Compound	Space group	Theory	Calculated smallest direct gap [eV]
MgCd3S3Te	Amm2	hybrid DFT (HSE06)	0.458
SnBa6O8	Fm-3m	hybrid DFT (HSE06)	2.906